DFT results

Task: estimate the HSE12s result for the (010) surface of Y3Au4Ga2 (C2/m) (9.0 Å film).
Answer: electronic density of states near the Fermi level (within about 0.2 eV) 0.537 states/eV per atom

Task: estimate the LDA result for the Al5 Ni4 Ti1 (110) surface (P4/mmm, #123) (8.1 Å thick).
Answer: electronic density of states near the Fermi level (within about 0.2 eV) 0.587 states/eV per atom